Simulation summary

| Formula | System | Method | Remark | Result |
|---|---|---|---|---|
| amorphous indium gallium zinc oxide with an atomic ratio of In:Ga:Zn = 5:1:3 | In atom (bonded to 6 O; to 5 O without the defect; 2.72 Å from the defect) at interstitial H (charge -1; as a hydroxyl; nearest metals Zn at 2.4 Å, Zn at 2.4 Å, In at 2.7 Å, In at 2.7 Å and Ga at 2.7 Å) | LAK on r2SCAN geometries | such values missed their lab check, which had only other elements; a learned potential made the glass; it may ionize in a larger cell; metals trap two of the electrons, and in HSE06 such forms are almost never as stable as charge +1; the sign means little, as η is near 1 | C_Q(¹¹⁵In) 192 MHz |
| F on O's site in amorphous InGaZnO4 (cooled at 3 K/ps) | at an O site originally bonded to Ga at 1.89 Å, Ga at 1.89 Å, Ga at 1.92 Å | HISS | a learned potential made the glass; not checked against measurements; one site in one model; includes a lasting rearrangement of the glass | energy of the oxygen vacancy filling reaction with half a molecule of F₂ (defect charge 0 unfilled and +1 filled, Fermi level at the conduction band minimum, negative if favoured) -4.58 eV; energy of the oxygen vacancy filling reaction with half a molecule of F₂ (defect charge +2 unfilled and +1 filled, Fermi level at the conduction band minimum, negative if favoured) -3.68 eV |
| gas-phase reaction Sc(tBu)3 → ScH(tBu)2 + Me2C=CH2 | - | transition-state theory on ωB97M-V//PBE0-D3(BJ) | not checked against measurements; the saddle lies below the separated products | lg(k∞/s⁻¹) at T = 200 °C 5.3; lg(k∞/s⁻¹) at T = 300 °C 6.7; lg(k∞/s⁻¹) at T = 400 °C 7.7 |
| a-TiO₂ (4.1 OH/nm²) | reaction O-H* + HfCl4 → O-HfCl3* + HCl at a full inhibitor layer of 3-hexyne (bound by hexyne + H* → C6H11*; 2.7 per nm²), less one molecule per cell,, simulation cell cross-section 1.46 nm² | rev-vdW-DF2//r2SCAN+rVV10 | not checked against measurements; an unconfirmed saddle; one patch of a glass that a learned potential made | ΔE‡ relative to the separated reactants -1.06 eV; barrier height measured from the adsorbed state 0.84 eV; inhibitor-induced shift in transition-state energy (inhibited minus uninhibited surface, each at its best site) 0.12 eV |